Simulation summary

Calculations on NiPtSc3Ti (P4/mmm, #123) (1 + 1 superlattice) with r2SCAN+SOC yield a magnetic moment of 0.05 μB/atom.

With DFT (PBEsol), we obtain for CoGaMnMo (F-43m, #216) a magnetic moment of 0.23 μB/atom.